Simulation summary

According to PBE+D3(BJ), a neutral W vacancy (site 2 of 2) in TaW2MoSe8 [Pmm2] (24-atom cell, from the pure elements) has a formation enthalpy of 4.88 eV.

At the PET-MAD-S 1.6 (machine-learned potential) level, a neutral Ta vacancy (next to 1 C and 5 N) in monoclinic ordered Ta1.5Nb1.5CN2 [Cm, monoclinic] (36-atom simulation cell, with respect to the elemental phases) shows a formation enthalpy of 2.14 eV.

At the MACE-MPA-0 (machine-learned potential) level, a neutral vanadium-on-Al antisite in hexagonal VAlN2H [P-6m2, hexagonal] (35-atom supercell, +2% in-plane biaxial strain, (0001)-oriented in the ordered crystal's frame, pure-element reservoirs) shows a formation enthalpy of -0.25 eV.

According to DFT (PBE), neutral interstitial Ga in trigonal ordered Ga0.5Al0.5P [P3m1, trigonal] (36-atom simulation cell, with respect to the elemental phases) (remark: doubtful: it includes the strain energy of another functional's geometry) has a formation enthalpy of 3.02 eV.

According to DFT (PBE), a neutral O vacancy (next to 2 Ti) in Pb2ZrTiO6 [Amm2] (30-atom cell, from the pure elements) has a formation enthalpy of 4.42 eV.

At the DFT-LDA level, a neutral Ca vacancy in hexagonal CaNa4CS [P-6m2, hexagonal] (28-atom simulation cell, with respect to the elemental phases) (remark: doubtful: it includes the strain energy of another functional's geometry) shows a formation enthalpy of 1.13 eV.

According to DFT (PBE), a neutral Te vacancy in cubic PdTe2 [Pa-3, cubic] (24-site supercell, μ_Te at the Te-rich limit) (remark: doubtful) has a formation enthalpy of 1.45 eV.

At the DFT (PBEsol) level, a neutral Si vacancy (6-fold site) in GeSi2N4 [Imma] (28-atom cell, from the pure elements) shows a formation enthalpy of 9.22 eV.

According to DFT-LDA, a neutral Mg vacancy (site 1 of 2) in Mg3Zn2O5 [R-3m] (40-atom cell, from the pure elements) (remark: doubtful: it includes the strain energy of another functional's geometry) has a formation enthalpy of 8.05 eV.

At the MACE-MPA-0 (machine-learned potential) level, a neutral H interstitial in rhombohedral ZrHfCN [R3m, rhombohedral] (28-atom simulation cell, with respect to the elemental phases) shows a formation enthalpy of 1.03 eV.

According to DFT (PBEsol), a neutral Bi interstitial in hexagonal Na3Bi [P63/mmc] (24-atom cell, Bi-rich) (remark: doubtful: the cell, or its vacuum, may be too small for this result) has a formation enthalpy of 0.73 eV.

At the DFT (PBEsol) level, a neutral Ti vacancy (site 2 of 2) in rhombohedral ordered Mg0.5Cd0.5TiO3 [R3, rhombohedral] (40-atom simulation cell, with respect to the elemental phases) shows a formation enthalpy of 15.05 eV.